Calculated properties

As2SnSe5 (P1)
functional: TM
me*: 0.55 m_e

magnesium orthogermanate (Mg2GeO4) (Imma)
functional: r2SCAN+D3(BJ)
me*: 0.38 m_e

Mg2CuGaSe4 (I-42m)
functional: DFT-LDA
me*: 0.11 m_e

ordered Mg0.5Zn0.5Se (Pmn21)
functional: TPSS
me*: 0.17 m_e